Simulation summary

SrLaAgSe3 in P21/m, (010) face, 8.5 Å thick layer / mBEEF (remark: doubtful: it includes the strain energy of another functional's geometry) / surface energy: 0.62 J/m2
Ga8Al3 in C2/m, (100) surface, 4.3 Å film / TM (remark: doubtful: it includes the strain energy of another functional's geometry) / surface energy: 0.99 J/m2
Zr4In2N in I41/amd, (101) surface, 8.7 Å film / DFT-LDA (remark: doubtful: it includes the strain energy of another functional's geometry) / surface energy: 1.93 J/m2
MgSc2Pd4Sn in R-3m, (11-20) surface, 4.6 Å film / r²SCAN / surface energy: 1.21 J/m2
ScPdIn2 in Cmcm, (001) face, 3.6 Å thick layer / r²SCAN / surface energy: 1.35 J/m2
Hf6Al2N in Fm-3m, (111) face, 10.0 Å thick layer / GGA-PBEsol / surface energy: 2.04 J/m2
CaZn2Bi2 in P-3m1, (10-11) face, 10.4 Å thick layer / r2SCAN+SOC (remark: doubtful: it includes the strain energy of another functional's geometry) / surface energy: 0.29 J/m2
Ba2ZnAsSb in P21/m, (100) face, 14.9 Å thick layer / vdW-DF3-opt2 (remark: doubtful: it includes the strain energy of another functional's geometry) / surface energy: 0.40 J/m2
Sc6SiTe5 in C2/m, (010) surface, 18.3 Å film / GGA-PBEsol / surface energy: 0.69 J/m2
TiPd2Sn in I4/mmm, (100) face, 4.3 Å thick layer / TM (remark: doubtful: it includes the strain energy of another functional's geometry) / surface energy: 1.75 J/m2
CsClF6 in R-3, (11-20) surface, 15.8 Å film / r2SCAN-L (remark: doubtful: it includes the strain energy of another functional's geometry) / surface energy: 0.10 J/m2
Heusler TiPd2Al, (110) face, 19.7 Å thick layer / r2SCAN+SOC (remark: doubtful: it includes the strain energy of another functional's geometry) / surface energy: 1.58 J/m2
BaAg5Ga2 in Immm, (010) face, 11.3 Å thick layer / r2SCAN+D4 / surface energy: 0.95 J/m2
Ti3Nb2C4 in C2/m, (001) face, 19.6 Å thick layer / r²SCAN / surface energy: 2.50 J/m2
TaPt2Se3Te3 in Cm, (010) surface, 5.8 Å film / r²SCAN / surface energy: 0.52 J/m2
TiV5 in C2/m, (110) surface, 7.3 Å film / r²SCAN / surface energy: 2.56 J/m2
BaPdInGa in R3m, (11-20) face, 6.7 Å thick layer / GGA-PBEsol / surface energy: 0.73 J/m2
Ga2PSb in I-42d, (110) surface, 12.3 Å film / HSE / surface energy: 0.66 J/m2
Ta2RuSi2 in C2/m, (100) face, 8.6 Å thick layer / SevenNet-l3i5 (machine-learned potential) / surface energy: 2.05 J/m2
Ca2Ir2Ni in Immm, (100) face, 10.8 Å thick layer / DFT-LDA (remark: doubtful: it includes the strain energy of another functional's geometry) / surface energy: 1.63 J/m2
Na2HOBr in P21/m, (010) face, 5.6 Å thick layer / DFT-LDA (remark: doubtful: it includes the strain energy of another functional's geometry) / surface energy: 0.49 J/m2
CoPtNi3 in R3m, (11-20) surface, 7.7 Å film / HSE (remark: doubtful: it includes the strain energy of another functional's geometry) / surface energy: 1.74 J/m2
V2GeO6 in C2/m, (100) face, 6.9 Å thick layer / r²SCAN / surface energy: 0.67 J/m2
L12 Fe3Ga in Pm-3m, (311) surface, 6.5 Å film / r2SCAN+rVV10 (remark: doubtful: it includes the strain energy of another functional's geometry) / surface energy: 2.59 J/m2